Relaxed structures from a DFT study of S on Te's site at the Te core of the 30° Shockley partial in CdTe (F-43m)

They can include metastable forms and reference structures, such as a clean host or a free molecule. Learned potentials proposed many of the starting structures, and made any amorphous part.

The defect in the dipole's cell (Cd288STe287, charge +1, net moment 1 μB), relaxed in r2SCAN:
576
Lattice="24.8616 -22.7179 1.0841 23.4425 22.7179 -1.3517 0 0 18.5481" pbc="T T T"
Cd 33.179 11.869 -0.682
Te 14.409 10.843 -0.648
Te 30.521 10.883 -0.562
Te 19.826 7.072 -0.47
Te 27.89 7.081 -0.454
Cd 30.545 8.057 -0.534
Te 22.485 10.852 -0.485
Cd 17.096 11.775 -0.541
Cd 25.162 11.804 -0.492
Te 17.125 14.634 -0.546
Te 25.179 14.644 -0.471
Cd 19.818 15.564 -0.474
Cd 27.856 15.613 -0.521
Cd 27.959 4.25 -0.354
Cd 22.505 8.009 -0.439
Te 19.885 18.414 -0.396
Te 27.909 18.448 -0.437
Cd 22.582 19.377 -0.385
Te 30.871 -0.517 -0.128
Cd 17.449 0.456 -0.104
Cd 25.503 0.46 -0.138
Cd 33.481 0.511 -0.132
Cd 31.099 -3.357 0.113
Cd 23.007 -3.315 0.052
Te 33.912 -8.046 0.25
Te 36.617 -4.211 0.207
Cd 36.595 -7.096 0.331
Cd 14.975 -3.309 0.262
Cd 12.387 -7.029 0.559
Te 12.317 -4.215 0.595
Cd 39.327 -3.383 0.606
Te 9.73 -8.031 0.711
Cd 7.143 -3.28 0.828
Te 47.612 -0.497 0.833
Te 39.591 -0.504 0.903
Te 7.358 -0.448 0.917
Cd 44.962 0.47 0.904
Cd 4.696 0.481 1.043
Te 4.91 3.317 1.326
Cd 7.627 4.227 1.345
Cd 39.957 4.374 1.311
Te 39.933 7.177 1.381
Te 7.671 7.082 1.457
Cd 37.228 0.754 1.562
Te 37.256 3.509 1.631
Cd 10.369 7.995 1.615
Cd 34.54 8.124 1.617
Te 34.533 10.936 1.624
Te 13.132 3.218 1.701
Cd 13.069 11.798 1.662
Te 15.773 7.052 1.767
Te 31.903 7.109 1.78
Cd 18.455 7.99 1.841
Te 18.447 10.844 1.784
Te 26.505 10.86 1.826
Cd 21.131 11.782 1.831
Cd 29.174 11.825 1.763
Te 21.156 14.63 1.844
Te 29.177 14.656 1.793
Cd 23.84 15.584 1.849
Cd 15.801 4.193 1.852
Cd 31.937 4.288 1.867
Te 23.865 7.075 1.885
Cd 26.533 8.025 1.863
Te 23.898 18.426 1.929
Cd 26.582 19.403 1.886
Te 21.275 3.298 1.965
Te 29.311 3.284 1.97
Cd 23.943 4.237 1.985
Cd 13.469 0.373 2.119
Te 18.836 -0.478 2.212
Te 26.863 -0.5 2.19
Te 34.866 -0.507 2.199
Cd 21.49 0.467 2.169
Cd 29.513 0.458 2.175
Cd 24.421 -18.451 2.435
Te 24.373 -4.26 2.374
Te 32.492 -4.275 2.447
Cd 18.99 -3.306 2.422
Cd 27.046 -3.334 2.375
Te 21.731 -19.419 2.506
Te 24.481 -15.614 2.524
Cd 27.17 -14.669 2.502
Te 27.182 -11.826 2.527
Te 29.852 -8.051 2.502
Te 21.779 -8.029 2.525
Cd 24.454 -7.096 2.48
Cd 35.181 -3.376 2.49
Cd 19.179 -14.616 2.609
Te 19.146 -11.796 2.643
Cd 21.825 -10.859 2.558
Cd 29.87 -10.902 2.552
Cd 16.412 -7.091 2.64
Cd 32.537 -7.137 2.561
Te 16.341 -4.273 2.56
Te 35.247 -11.861 2.65
Te 37.944 -8.048 2.666
Cd 13.767 -10.844 2.808
Te 13.74 -8.027 2.842
Cd 40.642 -7.151 2.854
Te 40.697 -4.284 2.922
Cd 8.403 -7.086 3.042
Cd 43.412 -3.363 3.005
Cd 11.103 -3.273 3.002
Te 8.432 -4.264 3.133
Te 43.598 -0.513 3.207
Cd 40.986 0.517 3.224
Te 3.309 -0.473 3.347
Cd 8.588 0.526 3.284
Cd 0.652 0.476 3.424
Te 11.181 -0.498 3.533
Te 41.191 3.321 3.616
Te 8.956 3.332 3.696
Cd 38.594 8.102 3.713
Cd 11.702 4.18 3.947
Te 11.708 7.042 3.947
Te 35.906 7.203 3.923
Cd 35.857 4.407 3.964
Te 14.407 10.836 3.992
Cd 33.178 11.851 3.955
Cd 14.401 7.968 4.077
Cd 30.544 8.047 4.102
Te 30.518 10.872 4.074
Cd 17.092 11.771 4.098
Cd 25.155 11.8 4.145
Te 17.12 14.63 4.092
Cd 27.841 15.604 4.116
Te 17.227 3.288 4.194
Te 33.287 3.31 4.193
Te 19.823 7.075 4.171
Te 27.889 7.076 4.182
Cd 22.502 8.009 4.2
Te 22.478 10.85 4.153
Te 25.165 14.638 4.166
Cd 19.813 15.56 4.162
Te 19.873 18.412 4.24
Te 27.884 18.438 4.198
Te 25.307 3.288 4.312
Cd 19.899 4.234 4.271
Cd 27.96 4.246 4.282
Cd 22.568 19.376 4.251
Te 14.944 -0.522 4.503
Te 22.854 -0.484 4.498
Te 30.867 -0.518 4.51
Cd 25.511 0.458 4.498
Cd 33.479 0.506 4.507
Cd 17.562 0.48 4.572
Cd 28.431 -18.455 4.731
Te 20.355 -4.259 4.737
Te 28.415 -4.275 4.706
Cd 31.094 -3.358 4.75
Cd 23.017 -3.315 4.688
Te 25.733 -19.408 4.75
Cd 20.437 -18.433 4.83
Te 28.501 -15.612 4.821
Cd 23.158 -14.651 4.845
Cd 25.836 -10.88 4.842
Te 25.803 -8.04 4.804
Cd 20.43 -7.087 4.845
Cd 28.485 -7.12 4.814
Te 36.618 -4.211 4.844
Te 20.474 -15.604 4.921
Cd 31.202 -14.694 4.865
Te 23.153 -11.816 4.876
Te 31.219 -11.839 4.876
Te 33.913 -8.051 4.892
Cd 15.033 -3.316 4.91
Cd 17.804 -10.859 4.971
Cd 33.912 -10.919 4.97
Te 17.763 -8.039 4.95
Cd 36.595 -7.096 4.969
Te 15.127 -11.804 5.102
Cd 12.417 -7.133 5.201
Cd 39.328 -3.382 5.242
Te 9.732 -8.051 5.347
Te 12.403 -4.324 5.279
Cd 7.121 -3.301 5.46
Te 39.598 -0.504 5.54
Te 47.591 -0.497 5.462
Cd 44.944 0.472 5.536
Te 7.231 -0.465 5.592
Cd 4.59 0.494 5.706
Cd 12.701 0.338 6.01
Te 4.888 3.322 5.973
Cd 7.608 4.238 6.024
Cd 39.957 4.376 5.952
Te 39.93 7.179 6.029
Te 7.667 7.087 6.114
Cd 37.234 0.752 6.201
Te 13.055 3.186 6.269
Te 37.256 3.507 6.27
Cd 10.381 7.959 6.282
Cd 34.537 8.106 6.253
Te 34.533 10.916 6.26
Cd 13.063 11.795 6.298
Te 15.745 6.984 6.401
Te 31.899 7.098 6.417
Te 18.432 10.818 6.421
Cd 29.165 11.805 6.398
Te 29.157 14.632 6.426
Cd 15.776 4.1 6.491
Cd 31.935 4.278 6.506
Te 23.863 7.072 6.521
Cd 18.418 7.959 6.479
Cd 26.532 8.017 6.5
Te 26.496 10.85 6.462
Cd 21.114 11.765 6.47
Te 21.141 14.615 6.482
Cd 23.823 15.573 6.487
Cd 26.556 19.389 6.522
Te 21.281 3.297 6.601
Te 29.308 3.279 6.609
Cd 23.946 4.236 6.622
Te 23.874 18.416 6.566
Te 26.856 -0.501 6.834
Te 34.868 -0.507 6.836
Cd 21.532 0.47 6.82
Cd 29.508 0.453 6.815
Te 18.892 -0.485 6.882
Te 24.37 -4.26 7.017
Cd 27.044 -3.335 7.014
Te 21.722 -19.418 7.142
Cd 24.41 -18.446 7.071
Cd 27.166 -14.664 7.139
Te 29.85 -8.052 7.138
Cd 24.449 -7.096 7.12
Te 32.491 -4.274 7.083
Cd 35.18 -3.377 7.127
Cd 19.008 -3.315 7.054
Te 24.477 -15.61 7.159
Cd 19.176 -14.616 7.249
Te 27.178 -11.822 7.162
Cd 21.821 -10.856 7.198
Cd 29.869 -10.903 7.19
Te 21.773 -8.026 7.17
Cd 32.536 -7.136 7.199
Te 16.37 -4.285 7.218
Te 35.249 -11.887 7.297
Te 19.141 -11.796 7.288
Te 37.941 -8.051 7.303
Cd 16.427 -7.097 7.28
Cd 13.783 -10.914 7.443
Te 13.78 -8.106 7.475
Cd 40.639 -7.153 7.492
Te 40.695 -4.285 7.561
Cd 11.074 -3.409 7.624
Cd 43.41 -3.363 7.646
Cd 8.385 -7.13 7.676
Te 8.387 -4.312 7.766
Te 43.603 -0.513 7.853
Cd 40.99 0.515 7.866
Te 3.237 -0.486 8.001
Cd 8.505 0.436 7.959
Te 11.087 -0.635 8.107
Cd 0.594 0.482 8.068
Te 8.947 3.254 8.34
Te 41.19 3.319 8.255
Cd 38.593 8.109 8.366
Cd 11.708 4.042 8.609
Cd 35.859 4.407 8.603
Te 11.715 6.944 8.596
Te 35.906 7.203 8.564
Te 14.4 10.819 8.623
Cd 33.171 11.827 8.589
Cd 14.384 7.949 8.698
Cd 30.541 8.035 8.74
Te 30.51 10.859 8.711
Cd 17.084 11.761 8.732
Te 17.116 14.622 8.728
Te 17.212 3.239 8.83
Te 33.288 3.311 8.832
Te 19.815 7.058 8.801
Te 27.884 7.07 8.821
Cd 22.493 7.997 8.833
Te 22.472 10.84 8.789
Cd 25.148 11.789 8.782
Te 25.154 14.627 8.801
Cd 19.809 15.556 8.801
Cd 27.829 15.589 8.75
Te 27.859 18.421 8.829
Cd 19.87 4.211 8.895
Cd 27.957 4.24 8.922
Te 19.872 18.408 8.88
Cd 22.567 19.374 8.896
Te 14.834 -0.529 9.001
Te 25.303 3.285 8.952
Te 30.869 -0.519 9.148
Cd 25.508 0.456 9.148
Cd 33.481 0.506 9.143
Te 22.85 -0.485 9.166
Cd 17.441 0.383 9.182
Te 28.416 -4.276 9.343
Cd 23.014 -3.317 9.333
Te 25.715 -19.406 9.389
Cd 28.412 -18.446 9.373
Te 25.803 -8.041 9.441
Te 20.35 -4.252 9.394
Cd 31.094 -3.358 9.387
Cd 20.436 -18.433 9.471
Te 28.492 -15.605 9.46
Cd 23.158 -14.652 9.484
Cd 31.193 -14.689 9.516
Te 23.153 -11.817 9.513
Te 31.217 -11.836 9.516
Cd 25.836 -10.881 9.481
Te 33.913 -8.054 9.527
Cd 20.426 -7.08 9.493
Cd 28.485 -7.121 9.45
Te 36.617 -4.213 9.482
Cd 15.047 -3.247 9.55
Te 20.473 -15.604 9.56
Cd 17.798 -10.855 9.616
Cd 33.912 -10.921 9.604
Te 17.759 -8.034 9.606
Cd 36.594 -7.099 9.607
Te 15.121 -11.796 9.776
Cd 12.433 -7.232 9.813
Te 12.468 -4.438 9.845
Cd 39.327 -3.384 9.881
Te 9.728 -8.078 9.977
Cd 7.089 -3.313 10.092
Te 47.596 -0.499 10.133
Te 39.597 -0.505 10.178
Cd 44.949 0.468 10.188
Te 7.132 -0.482 10.256
Cd 4.514 0.506 10.343
Te 4.881 3.324 10.606
Cd 39.957 4.375 10.592
Cd 7.614 4.213 10.653
Te 7.669 7.067 10.749
Te 39.932 7.177 10.674
Cd 37.234 0.752 10.842
Te 37.256 3.508 10.909
Cd 10.384 7.945 10.894
Cd 34.539 8.116 10.893
Te 34.532 10.926 10.904
Cd 13.063 11.785 10.932
Te 13.16 3.201 10.969
Te 15.773 7.057 11.035
Cd 29.164 11.802 11.035
Cd 15.82 4.205 11.104
Cd 31.936 4.283 11.144
Te 31.901 7.103 11.058
Cd 18.457 7.99 11.113
Cd 26.526 8.013 11.137
Te 18.444 10.842 11.058
Te 26.494 10.847 11.099
Cd 21.128 11.778 11.107
Te 21.15 14.626 11.12
Te 29.157 14.631 11.059
Cd 23.834 15.578 11.127
Te 21.263 3.295 11.234
Te 29.31 3.281 11.248
Te 23.857 7.067 11.158
Te 23.888 18.42 11.206
Cd 26.571 19.393 11.163
Cd 23.932 4.229 11.257
Cd 13.695 0.384 11.364
Te 11.053 -0.66 11.518
Te 18.818 -0.482 11.529
Te 26.864 -0.501 11.475
Te 34.868 -0.507 11.474
Cd 21.472 0.467 11.464
Cd 29.514 0.456 11.454
Cd 24.408 -18.447 11.716
Te 24.374 -4.262 11.658
Te 32.491 -4.275 11.72
Cd 19.006 -3.305 11.716
Cd 27.046 -3.336 11.653
Te 21.721 -19.42 11.782
Te 24.476 -15.61 11.799
Cd 27.164 -14.666 11.785
Te 27.178 -11.823 11.801
Cd 21.823 -10.859 11.836
Cd 29.867 -10.902 11.831
Te 29.85 -8.051 11.776
Te 21.778 -8.029 11.808
Cd 24.453 -7.097 11.758
Cd 32.536 -7.137 11.834
Cd 35.18 -3.377 11.763
Cd 19.177 -14.615 11.888
Te 35.25 -11.9 11.926
Te 19.143 -11.796 11.928
Te 37.941 -8.059 11.939
Cd 16.403 -7.092 11.925
Te 16.356 -4.271 11.857
Cd 13.772 -10.869 12.113
Cd 40.638 -7.157 12.129
Cd 11.076 -3.414 12.089
Te 13.746 -8.055 12.173
Te 40.695 -4.289 12.198
Cd 8.384 -7.134 12.3
Cd 43.41 -3.367 12.286
Te 8.395 -4.317 12.376
Te 43.599 -0.517 12.496
Cd 8.646 0.465 12.508
Cd 40.987 0.513 12.505
Te 3.279 -0.485 12.69
Cd 0.629 0.477 12.735
Te 41.191 3.317 12.894
Te 9.002 3.266 12.965
Cd 38.592 8.117 13.006
Cd 11.749 4.108 13.239
Cd 35.859 4.413 13.241
Te 11.723 6.988 13.232
Te 35.906 7.209 13.203
Cd 33.181 11.863 13.228
Cd 14.399 7.965 13.346
Te 14.405 10.833 13.265
Te 30.521 10.879 13.35
Te 19.822 7.066 13.442
Cd 30.544 8.053 13.378
Te 22.481 10.847 13.427
Cd 17.091 11.769 13.372
Cd 25.157 11.799 13.421
Te 17.121 14.629 13.367
Te 25.173 14.638 13.439
Cd 19.814 15.559 13.44
Cd 27.851 15.604 13.389
Te 17.207 3.286 13.467
Te 33.289 3.314 13.47
Cd 19.885 4.219 13.542
Te 27.889 7.078 13.457
Cd 22.5 8.004 13.473
Te 19.88 18.41 13.518
Te 27.901 18.439 13.464
Cd 22.576 19.371 13.536
Te 25.303 3.289 13.586
Cd 27.957 4.247 13.557
Te 22.844 -0.485 13.786
Te 30.872 -0.516 13.786
Cd 17.422 0.46 13.825
Cd 25.502 0.459 13.778
Cd 33.483 0.509 13.782
Te 14.756 -0.486 13.872
Te 25.727 -19.407 14.027
Cd 28.426 -18.454 14.02
Te 20.353 -4.258 14.036
Te 28.419 -4.274 13.982
Cd 31.097 -3.356 14.024
Cd 23.016 -3.316 13.971
Cd 20.436 -18.435 14.109
Te 28.498 -15.611 14.101
Cd 23.158 -14.653 14.124
Cd 25.836 -10.881 14.119
Te 25.806 -8.041 14.079
Cd 20.428 -7.086 14.128
Cd 28.487 -7.118 14.087
Te 36.616 -4.215 14.117
Cd 14.98 -3.305 14.142
Te 20.475 -15.606 14.197
Cd 31.201 -14.699 14.151
Te 23.155 -11.818 14.151
Te 31.219 -11.844 14.151
Cd 33.914 -10.927 14.232
Te 33.913 -8.058 14.161
Te 17.758 -8.029 14.241
Cd 36.594 -7.1 14.24
Cd 17.801 -10.85 14.254
Te 15.124 -11.787 14.42
Cd 12.381 -7.028 14.468
Te 12.318 -4.204 14.5
Cd 39.326 -3.386 14.517
Te 9.728 -8.036 14.618
Cd 7.141 -3.31 14.72
Te 39.593 -0.506 14.815
Te 47.596 -0.502 14.774
Cd 44.95 0.469 14.826
Te 7.383 -0.48 14.864
Cd 4.723 0.477 14.968
Te 4.928 3.312 15.236
Cd 39.958 4.376 15.229
Cd 7.657 4.201 15.293
Te 39.934 7.178 15.307
Te 7.681 7.06 15.383
Cd 37.234 0.755 15.479
Te 37.257 3.51 15.546
Cd 10.383 7.965 15.536
Cd 34.54 8.131 15.529
Te 34.533 10.943 15.539
Te 13.106 3.195 15.619
Cd 13.065 11.798 15.57
Te 15.762 7.025 15.678
Te 31.904 7.112 15.693
Te 18.444 10.834 15.695
Te 26.509 10.862 15.736
Cd 21.128 11.777 15.743
Cd 29.177 11.83 15.672
Te 29.184 14.661 15.7
Cd 15.794 4.158 15.768
Cd 31.936 4.291 15.78
Te 23.867 7.074 15.796
Cd 18.442 7.978 15.751
Cd 26.535 8.027 15.774
Te 21.157 14.626 15.756
Cd 23.842 15.582 15.763
Te 23.91 18.425 15.842
Cd 26.598 19.398 15.798
Te 21.272 3.298 15.875
Te 29.311 3.286 15.883
Cd 23.941 4.236 15.895
Te 18.819 -0.477 16.131
Te 26.862 -0.499 16.106
Te 34.869 -0.506 16.111
Cd 13.181 0.363 16.099
Cd 21.478 0.467 16.085
Cd 29.512 0.46 16.088
Te 24.376 -4.261 16.294
Cd 18.976 -3.306 16.336
Cd 27.049 -3.333 16.29
Te 21.726 -19.42 16.418
Cd 24.414 -18.45 16.352
Te 24.478 -15.613 16.436
Cd 27.165 -14.666 16.42
Te 27.18 -11.823 16.437
Te 21.781 -8.029 16.444
Te 29.852 -8.049 16.411
Cd 24.456 -7.097 16.395
Te 32.493 -4.274 16.356
Cd 35.182 -3.376 16.4
Cd 19.18 -14.615 16.524
Cd 21.827 -10.859 16.474
Cd 29.868 -10.899 16.46
Cd 32.538 -7.135 16.466
Te 16.318 -4.254 16.473
Te 35.25 -11.884 16.563
Te 19.148 -11.796 16.562
Te 37.942 -8.049 16.576
Cd 16.4 -7.074 16.553
Cd 13.76 -10.814 16.73
Te 13.723 -7.994 16.772
Cd 40.64 -7.151 16.765
Te 40.696 -4.285 16.835
Cd 11.037 -3.098 16.832
Cd 8.41 -7.074 16.949
Cd 43.412 -3.365 16.921
Te 8.433 -4.252 17.036
S 11.132 -0.63 17.102
Te 43.597 -0.516 17.132
Cd 40.985 0.513 17.139
Cd 8.877 0.41 17.164
Te 3.337 -0.479 17.27
Cd 0.677 0.474 17.345
Te 41.194 3.315 17.528
Te 9.018 3.248 17.609
Cd 38.589 8.129 17.63
Te 35.906 7.213 17.836
Cd 11.733 4.141 17.9
Cd 35.859 4.417 17.876
Te 11.724 7.014 17.873
Cd 14.405 7.977 17.982
Te 17.218 3.285 18.113
Te 33.289 3.316 18.104
Te 25.306 3.29 18.224
Cd 19.893 4.227 18.18
Te 14.813 -0.514 18.383
Te 22.844 -0.484 18.411
Cd 28.441 -18.463 18.637
Te 28.421 -4.275 18.617
Te 25.741 -19.409 18.659
Cd 20.439 -18.436 18.745
Te 28.501 -15.617 18.73
Te 25.809 -8.041 18.716
Cd 28.49 -7.12 18.724
Te 20.341 -4.252 18.653
Te 20.478 -15.607 18.833
Cd 23.161 -14.654 18.76
Cd 31.197 -14.687 18.77
Te 23.159 -11.82 18.787
Te 31.218 -11.835 18.783
Cd 25.84 -10.881 18.756
Cd 20.424 -7.081 18.758
Cd 33.909 -10.911 18.866
Cd 17.8 -10.849 18.882
Te 17.755 -8.028 18.861
Te 15.117 -11.774 19.026
